First-principles data

| crystal | space group | method | band gap by r2SCANh [eV] | excess of the least direct gap over the band gap by r2SCANh [eV] |
|---|---|---|---|---|
| FeCsF₃ | No. 15 | r2SCANh | 2.28 | 0.01 |
| K2ZnFeO4 | I-4 | r2SCANh | 1.98 | 0.19 |
| scacchite (manganese dichloride) | - | r2SCANh | 4.24 | 0.89 |
| TcRb₂I₆ | No. 225 | r2SCANh | 1.71 | 0.00 |